Simulation summary

PBEsol+DMFT predicts that Fe2NiAlC (space group P4/mmm) has a largest long-lived d-shell local moment in the paramagnetic state of 0.757 μB, a largest instantaneous d-shell magnetic moment of 1.841 μB and a quasiparticle mass enhancement 1/Z of 2.119.
PBEsol+DMFT gives tetragonal Fe5GaAl4 (space group P4/mmm, no. 123) a largest long-lived d-shell local moment in the paramagnetic state of 0.621 μB, a largest instantaneous d-shell magnetic moment of 1.757 μB and a quasiparticle mass enhancement 1/Z of 1.749.
PBEsol+DMFT predicts that hexagonal NdRh6Ge4 (space group P-6m2, no. 187) has a largest long-lived d-shell local moment in the paramagnetic state of 0.038 μB, a largest instantaneous d-shell magnetic moment of 1.197 μB and a quasiparticle mass enhancement 1/Z of 1.103.
PBEsol+DMFT predicts that rhombohedral FeCo5Pd (space group R3m, no. 160) has a largest long-lived d-shell local moment in the paramagnetic state of 1.617 μB, a largest instantaneous d-shell magnetic moment of 2.319 μB and a quasiparticle mass enhancement 1/Z of 2.514.
PBEsol+DMFT predicts that trigonal MgMn3SSe3 (space group P3m1, no. 156) (using the MgZn3SSe3 cell parameters) has a largest long-lived d-shell local moment in the paramagnetic state of 4.752 μB and a largest instantaneous d-shell magnetic moment of 4.777 μB.
PBEsol+DMFT predicts that tetragonal Y3RhZn2 (space group P4/mmm, no. 123) has a largest long-lived d-shell local moment in the paramagnetic state of 0.059 μB, a largest instantaneous d-shell magnetic moment of 1.195 μB and a quasiparticle mass enhancement 1/Z of 1.021.
PBEsol+DMFT gives tetragonal CdMnO3 (space group I4/mcm, no. 140) (remark: not the ground state) a largest long-lived d-shell local moment in the paramagnetic state of 2.924 μB and a largest instantaneous d-shell magnetic moment of 3.130 μB.
PBEsol+DMFT gives orthorhombic Ru3Co (space group Imm2, no. 44) a largest long-lived d-shell local moment in the paramagnetic state of 0.402 μB, a largest instantaneous d-shell magnetic moment of 1.584 μB and a quasiparticle mass enhancement 1/Z of 1.419.
PBEsol+DMFT gives RuGa2 (space group Fddd) (-0.5% biaxial strain in the (001) plane) a largest long-lived d-shell local moment in the paramagnetic state of 0.016 μB and a largest instantaneous d-shell magnetic moment of 1.458 μB.
PBEsol+DMFT predicts that cubic TiIrCo4 (space group F-43m, no. 216) has a largest long-lived d-shell local moment in the paramagnetic state of 0.600 μB, a largest instantaneous d-shell magnetic moment of 1.605 μB and a quasiparticle mass enhancement 1/Z of 1.798.
PBEsol+DMFT predicts that tetragonal Mn3CoGa4 (space group P4/mmm, no. 123) has a largest long-lived d-shell local moment in the paramagnetic state of 3.016 μB and a largest instantaneous d-shell magnetic moment of 3.297 μB.
PBEsol+DMFT gives tetragonal Ca2IrNi3P4 (space group P-4m2, no. 115) (at 8 GPa) a largest long-lived d-shell local moment in the paramagnetic state of 0.136 μB, a largest instantaneous d-shell magnetic moment of 0.991 μB and a quasiparticle mass enhancement 1/Z of 1.151.
PBEsol+DMFT gives FeCo2Rh (space group I-4m2) (on the lattice of FeIr2Rh) a largest long-lived d-shell local moment in the paramagnetic state of 2.545 μB and a largest instantaneous d-shell magnetic moment of 2.799 μB.
PBEsol+DMFT predicts that CuCo (space group Pmma) has a largest long-lived d-shell local moment in the paramagnetic state of 1.016 μB, a largest instantaneous d-shell magnetic moment of 1.642 μB and a quasiparticle mass enhancement 1/Z of 2.797.
PBEsol+DMFT predicts that rhombohedral Ti3CoS6 (space group R3, no. 146) (R3 site ordering, fraction of unlike pairs = 55%) has a largest long-lived d-shell local moment in the paramagnetic state of 1.667 μB and a largest instantaneous d-shell magnetic moment of 1.817 μB.
PBEsol+DMFT predicts that 1T-VS2 (at 3 GPa) has a largest long-lived d-shell local moment in the paramagnetic state of 0.318 μB, a largest instantaneous d-shell magnetic moment of 1.814 μB and a quasiparticle mass enhancement 1/Z of 1.331.